{"formula": "ordered PtS0.5Se0.75Te0.75", "sg": "Pm", "case": "neutral V(Pt) center (site 2 of 4), 24 atoms/cell", "xc": "rMS-RPBEl", "density of electronic states g(E) within roughly 0.4 eV on either side of the Fermi level [states/eV per atom]": 0.327}
{"formula": "Pt3SeS5", "sg": "Cm", "case": "two-dimensional crystal, 1-layer-thick film", "xc": "rVV10", "remark": "doubtful", "conduction-band effective mass [m_e]": 0.39}
{"formula": "(110)-oriented Ra2PbTeO6 surface", "sg": "Fm-3m", "case": "6.2 Å thick layer", "xc": "DFT-r2SCAN", "CBM depth below vacuum [eV]": 2.39}
{"formula": "BaRhBiO6", "sg": "P312", "case": "neutral O(i) center, 27 atoms/cell", "xc": "r2SCAN+D3(BJ)", "calculated maximum bandgap in the neighbourhood of the Fermi energy [eV]": 0.891, "calculated energy of the lowest unoccupied state relative to the highest occupied state [eV]": 0.139}